Computed values

At the r2SCAN+rVV10 with PBEsol's Born charges and ε∞ level, zirconium-alloyed rutile TiO2 containing 6 Zr in place of Ti per 8 formula units (one special quasirandom structure, stress-free, Cm, axes referred to ideal rutile with a ≤ b, single-domain state at 0 K, strain held fixed) (remark: this method missed its lab check; the cell is polar, so this may be a frozen ferroelectric's response; undoped rutile TiO2 comes out much too soft) shows a lowest principal static permittivity of 34.8, a middle principal static permittivity of 45.0 and a highest principal static permittivity of 59.4.

At the r2SCAN+rVV10 level, SiHCl3 adsorbed on monolayer MoS2 (freestanding) (non-dissociative adsorption, θ = 0.72 nm⁻²) shows a shortest nonbonded distance from adsorbate Cl to surface S of 3.72 Å, a largest change in Si-Cl bond length on adsorption of 0.001 Å and a largest change in Si-H bond length on adsorption of 0.000 Å.

At the harmonic transition-state theory on RPBE//rev-vdW-DF2 level, the reaction Cu(P(CH3)3)(acac)* → Cu(P(CH3)3)* + acac* on Cu(111) (acac: acetylacetonate) (remark: the reactant is unbound in this method, so this means little) shows a log10 of the forward rate constant in s⁻¹ (200 °C) of 9.0, a log10 of the forward rate constant in s⁻¹ (300 °C) of 9.7 and a log10 of the forward rate constant in s⁻¹ (400 °C) of 10.2.

According to transition-state theory on r2SCAN+rVV10, the reaction O-Hf(NMe2)3* + H2O → O-Hf(NMe2)2(OH)* + HNMe2 (co-reactant's ligand exchange; following O-H* + Hf(NMe2)4 → O-Hf(NMe2)3* + HNMe2; the grafted Hf is bonded to one O and one OH of the surface) on amorphous HfO2 with 6.7 OH per nm² (1.19 nm² cell) (remark: this method missed its lab check on barriers; a barrierless path may exist; one patch of a glass that a learned potential made; the barrier may be largely the molecule's release from another site) has a log10 of the rate constant of crossing the barrier in s⁻¹ (from the adsorbed state, 100 °C) of 10.7, a log10 of the rate constant of crossing the barrier in s⁻¹ (from the adsorbed state, 200 °C) of 11.1, a log10 of the rate constant of crossing the barrier in s⁻¹ (from the adsorbed state, 300 °C) of 11.4 and a log10 of the rate constant of crossing the barrier in s⁻¹ (from the adsorbed state, 400 °C) of 11.5.

At the PBE0-D3(BJ)//ωB97X-D3(BJ) level, the gas-phase dissociative ionization e⁻ + CFBr2I → CFBr2⁺ + I + 2 e⁻ shows a thermochemical threshold energy at 0 K of 9.81 eV.

At the transition-state theory on r2SCAN+rVV10 level, tetrakis(dimethylamido)zirconium adsorbed on a full inhibitor layer of acetic acid (bound by AcOH + OH* → C2H3O2* + H2O; 3.4 per nm²), less one molecule per cell, on a-SiO2 with an OH site density of 4.1 sites/nm² (in-plane cell area 1.45 nm², pressure of the gas 10 Pa) (remark: not checked against measurements; one patch of a glass that a learned potential made; the slab has a lower form; with estimated vibrations) shows a log10 of the equilibrium fractional coverage by the intact molecule, ignoring reactions (250 °C) of -9.4.

At the HSE06 ΔSCF on r2SCAN+rVV10 geometries level, a C atom (in CHO2, which has no bond to the surface; bonded to H and 2 O) of reacted HCOOH (split into CHO2 (with no bond to the surface) and H (on N)) on NH2-terminated AlN(0001) with NH3 replacing NH2 on one in four of the top Al atoms (θ = 1.00 nm⁻²) (remark: not checked against measurements; the slab has an unscreened polarization field; other products may be lower) shows a core-level C 1s binding-energy shift (relative to C bonded to H and 2 O in gaseous HCOOH) of -4.09 eV.

At the rev-vdW-DF2 level, H2 on (111)-oriented iridium with a preadsorbed MeCp density of 1.2 × 10¹⁴ cm⁻² (surface cell area 1.61 nm²) shows a H-H bond length within the adsorbate of 0.75 Å.

At the RPBE//rev-vdW-DF2 level, iodine transfer from adsorbed SiCl3I to the Si-terminated HfSi(210) surface (b < c < a setting) to form adsorbed SiCl3 (remark: the barrier may be too low, as DFT didn't follow the whole path; it probably has a faster way to split) shows an energy of the transition state relative to the gas-phase reactant of -0.64 eV.

At the HSE06 ΔSCF on r2SCAN geometries level, an O atom (neighbours Ga at 1.85 Å (which has 4 O), Zn at 1.99 Å (4 O), Zn at 2.04 Å (4 O), Zn at 2.22 Å (4 O); 2.37 Å from the defect) at interstitial H (charge -1; as H on metal; nearest metals Zn at 1.7 Å, In at 1.9 Å, Zn at 2.3 Å, Zn at 2.9 Å and Ga at 3.1 Å) in amorphous indium gallium zinc oxide with an atomic ratio of In:Ga:Zn = 1:1:2 (remark: not checked against measurements; a learned potential made the glass; usually not the lowest form at this charge; includes a lasting rearrangement of the glass; without the cell's charged background, about 0.2 eV higher per unit of positive charge) shows a core-level O 1s binding-energy shift (relative to its element's mean in the defect-free film) of -0.21 eV.

At the HSE06 hybrid DFT level, nickel replacing gallium in beta-gallium oxide in C2/m (charge -1, spin 1, on the Ga site with 6 O at a mean 2.00 Å, about Cs symmetry, nucleus: Ni with 6 O at 2.01 to 2.14 Å, part of the defect and with the most spin) (remark: transition-metal guests' couplings missed their lab check; the orbital term is left out, and may be large) shows an axial ⁶¹Ni hyperfine coupling b (A∥ = a + 2b) of 3.95 MHz.

According to r2SCAN+rVV10, single Co atom on freestanding 1H-WS2 monolayer with two adjacent S vacancies in the top S layer (landing site for approach from below) has a Bader charge of Co of 0.62 e, a Hirshfeld moment of Co of 1.64 μB, a net spin moment of 1 μB, a shortest Co-S distance of 2.15 Å and a shortest Co-W distance of 2.59 Å.